When tetragonal Hf2SiGeO8 in No. 119 is calculated with DFT-PBEsol, the median optical transition energy is 9.286 eV.
We ran DFT (LDA) on trigonal HfTaSnTe6 in No. 156 (+3% uniaxial strain along [11-20], other dimensions held) and found that its average DOS within approximately ±0.2 eV of the Fermi level is 0.523 states/eV per atom.